r²SCAN gives ordered Cd0.8Hg0.2S (space group #82) a softest optical mode frequency at q = 0 (negative if unstable) of 40.64 1/cm, a mean phonon thermal conductivity κph at a temperature of 300 K of 2.536 W/m-K, a 300 K lattice thermal conductivity (LTC) transverse to the c axis of 2.663 W/m-K and an orientation-averaged phonon thermal conductivity at 300 K for isotopically pure material of 2.570 W/m-K.
r²SCAN gives Si7C (space group Amm2) a softest optical mode frequency at q = 0 (negative if unstable) of 105.2 1/cm.
PBEsol predicts that MgSc2Se2Te2 (space group P1) has a softest optical mode frequency at q = 0 (negative if unstable) of 47.14 1/cm, a mean clamped-ion dielectric constant of 6.454 and a directionally averaged long-wavelength refractive index of 2.540.
LDA gives hydrogen (space group #139) (external pressure of 3 GPa) a softest optical mode frequency at q = 0 (negative if unstable) of 261.9 1/cm.
PBEsol predicts that CoP2O6 (space group P-31m) (on the lattice of CoAs2O6) has a softest optical mode frequency at q = 0 (negative if unstable) of 109.1 1/cm.
GFN1-xTB (tight binding) predicts that tungsten triselenide (space group #204) (ε_biax = -1% in the (001) plane) has a softest optical mode frequency at q = 0 (negative if unstable) of 103.4 1/cm.
r²SCAN predicts that Li2Tl2STe3 (space group C2) (+1% biaxial strain in the (001) plane) has a softest optical mode frequency at q = 0 (negative if unstable) of 39.80 1/cm.
Stillinger-Weber (force field) gives Cd3Zn2Te5 (space group R3m) (+3% uniaxial strain along [11-20]) a softest optical mode frequency at q = 0 (negative if unstable) of 28.87 1/cm.